{"compound": "HfO2", "space_group": "Pca21", "system": "titanium at the hafnium position, charge -2, spin 1, about C1 symmetry, nucleus: Hf with 7 O at 2.06 to 2.23 Å, 3.38 Å from the atom with the most spin", "method": "DD-PBE0 on HSE06 geometries", "remark": "hardly checked against measurements for such a metal; the electron may be partly the host's own; the isotropic part lacks core polarization", "¹⁷⁷Hf Fermi contact hyperfine interaction [MHz]": 3.56, "axial part (A∥ − A_iso)/2 of the ¹⁷⁷Hf hyperfine tensor [MHz]": -0.13}